First-principles data

wurtzite zinc monoxide (space group No. 186), substitutional indium impurity at the zinc site next to a substitutional magnesium impurity at the zinc site, charge +1 / r²SCAN / atoms-in-molecules (AIM) charge of one zinc atom 3.6 Å from the defect's center 1.27 e / atoms-in-molecules (AIM) charge of one zinc atom 3.9 Å from the defect's center 1.27 e / Zn Bader charge averaged over 2 atoms located 4.3 Å from the center of the defect 1.27 e / atoms-in-molecules (AIM) charge of one oxygen atom 4.5 Å from the defect's center -1.28 e / Zn Bader charge averaged over 2 atoms located 4.6 Å from the center of the defect 1.27 e
amorphous Ga-Zn oxide (Ga:Zn = 1:1), O atom (bonded to 2 Ga and 2 Zn; 3.48 Å from the defect) at interstitial H (charge -1; as a hydroxyl; nearest metals Ga at 2.4 Å, Ga at 2.5 Å, Zn at 2.5 Å, Ga at 2.7 Å and Ga at 2.9 Å) / r²SCAN (remark: not checked against measurements; a learned potential made the glass; metals trap two of the electrons, and in HSE06 such forms are almost never as stable as charge +1; includes a lasting rearrangement of the glass; without the cell's charged background, about 0.2 eV higher per unit of positive charge; with the core hole its sign may differ) / O 1s binding energy shift in the initial-state approximation, relative to the O mean in the pristine film -0.48 eV / initial-state contribution to the O 1s binding energy shift, referenced to the same atom with no defect present -0.01 eV